First-principles data

alpha-quartz silicon(IV) oxide, sodium–carbon defect pair (Na_{i}–C_{Si}), charge +1, C1 symmetry, local vibrational mode: the 5th highest of 5, in a phonon gap | DFT-r2SCAN (remark: its lab check passed, but had no case like this; may lie within the host's longitudinal optical band) | vibrational frequency in the harmonic approximation: 892 cm^-1 | harmonic LVM frequency (defect carbon as ¹³C instead of ¹²C): 886 cm^-1
diamond cubic elemental silicon [Fd-3m, no. 227], carbon–tin defect pair (C_{i}–Sn_{Si}), charge +1, Cs symmetry, local vibrational mode: the highest of 2 | PBEsol at r2SCAN's lattice | harmonic frequency calculated in the 64-atom host supercell with one k-point: 992 cm^-1